Calculated properties

Q: What does ωB97M-V//ωB97X-D3(BJ) give for the gas-phase addition of NH$_{3}$ to OsO$_{4}$ to form OsO$_{2}$(NH$_{2}$O)(OH) (remark: not checked against measurements)?
A: The ΔH$_{r}$(T = 298 K) is 48.2 kJ mol⁻¹, the ΔG$_{r}$ at 1 bar and 100 °C is 93.5 kJ mol⁻¹, the ΔG$_{r}$ at 1 bar and 200 °C is 105.7 kJ mol⁻¹, the ΔG$_{r}$ at 1 bar and 300 °C is 117.7 kJ mol⁻¹ and the ΔG$_{r}$ at 1 bar and 400 °C is 129.5 kJ mol⁻¹.

Task: estimate the ωB97M-V//PBE0-D3(BJ) result for the gas-phase reaction RhCl(PF3)2 + NH3 → Rh(NH2)(PF3)2 + HCl (remark: not checked against measurements).
Answer: 298 K reaction enthalpy 89.9 kJ mol⁻¹, ΔG$_{r}$ at 298 K and 1 bar 94 kJ mol⁻¹, ΔG$_{r}$ at 500 K and 1 bar 96 kJ mol⁻¹ and ΔG$_{r}$ at 700 K and 1 bar 98 kJ mol⁻¹

Task: estimate the optB88-vdW//PBE0-D3(BJ) result for the gas-phase reaction Ru(CH2CHCHCH2)(PhEt) → Ru(CH2CHCHCH2) + PhEt (PhEt: ethylbenzene) (remark: not checked against measurements).
Answer: ΔH$_{r}$(T = 298 K) 294.8 kJ mol⁻¹

Q: What does r2SCAN-D4//ωB97X-D3(BJ) give for the gas-phase reaction of Ti(N(CH$_{3}$)$_{2}$)4 with Si$_{2}$H$_{6}$ to form Ti(N(CH$_{3}$)$_{2}$)3(SiH$_{3}$) and SiH$_{3}$N(CH$_{3}$)$_{2}$ (remark: not checked against measurements)?
A: The ΔH$_{r}$(T = 298 K) is 39.4 kJ mol⁻¹.

Task: estimate the PW6B95-D3(BJ)//ωB97X-D3(BJ) result for the protolysis reaction WF6(g) + (CH3)2NNH2(g) → W(CH3N(CH3)NH)F5(g) + HF(g) (remark: the same calculation in ωB97M-V missed its lab check on transition metals' reaction enthalpies).
Answer: ΔH$_{r}$(T = 298 K) -16.4 kJ mol⁻¹

Task: estimate the CCSD(T)//PBE0-D3(BJ) result for the gas-phase reaction InH2(NEtMe) → InH3 + MeN=CHMe (remark: not checked against measurements).
Answer: 298 K reaction enthalpy 96.3 kJ mol⁻¹

Q: What does CCSD(T)//PBE0-D3(BJ) give for the gas-phase reaction SbH2Et → SbH + C2H6 (remark: not checked against measurements)?
A: The 298 K reaction enthalpy is 62.2 kJ mol⁻¹.

Task: estimate the r2SCAN-D4//ωB97X-D3(BJ) result for the gas-phase reaction Si(CH3)3(NHSi(CH3)3) + cyclo[NHSiH2NHSiH2] → Si(CH3)3(NHSiH2NHSiH2NHSi(CH3)3) (second reactant: a molecular model of a silazane ring of two Si; surface modeled: silicon nitride) (remark: not checked against measurements; a structure keeps a stray imaginary mode).
Answer: ΔH$_{r}$(T = 298 K) -111.3 kJ mol⁻¹